Simulation summary

compound  symmetry  system  method  remark  E$_{surf}$ [J/m2]
TaNbNi2Al4  Cm  (010) surface, 7.5 Å film  hybrid DFT (HSE06)  doubtful: it includes the strain energy of another functional's geometry  1.90
tetragonal Cs$_2$PtH$_4$(100) slab  P4$_2$/mnm  9.1-Å-thick slab  HSE12s  doubtful: it includes the strain energy of another functional's geometry  0.17
tetragonal Y$_2$Ge$_3$N$_4$O$_3$(100) slab  P$\bar{4}$2$_1$m  11.7-Å-thick slab  DFT (LDA)  doubtful: it includes the strain energy of another functional's geometry  2.01
tetragonal PdNi$_2$Al$_3$(101) slab  P4/mmm  8.3-Å-thick slab  hybrid DFT (HSE06)  doubtful: it includes the strain energy of another functional's geometry  2.12
Ti2Pd3  Cmcm  (110) surface, 17.8 Å film  SevenNet-0 (machine-learned potential)  -  1.29
tetragonal Hg$_3$STe$_2$(100) slab  I$\bar{4}$m2  8.9-Å-thick slab  DFT (r2SCAN)  -  0.13
hexagonal YbZnSn(10$\bar{1}$0) slab  P6$_3$mc  11.9-Å-thick slab  MACE-MPA-0 (machine-learned potential)  -  1.09
tetragonal Ti$_3$RuPd$_4$(110) slab  P4/mmm  6.7-Å-thick slab  DFT (PBEsol)  -  1.96
monoclinic ScIn$_3$S$_6$(010) slab  P2$_1$/m  3.8-Å-thick slab  r2SCAN+D3(BJ)-ATM  -  0.35
TaIrZn2  F-43m  (110) surface, 13.1 Å film  WC  doubtful: it includes the strain energy of another functional's geometry  2.16
Pt5NiCu4  P4/mmm  (110) surface, 3.8 Å film  hybrid DFT (HSE06)  doubtful: it includes the strain energy of another functional's geometry  1.90
tetragonal RhAu$_4$(100) slab  I4/m  9.5-Å-thick slab  PET-OMat-S (machine-learned potential)  -  1.28